DFT results

With PET-MAD-S 1.6 (machine-learned potential), we obtain for rhombohedral BaHSb (space group R3m, No. 160) an E_f of -0.8 eV atom⁻¹. Calculations on orthorhombic CdS2SeZn2 (space group Imm2, No. 44) with SCAN+rVV10 yield an E_f of -0.8 eV atom⁻¹.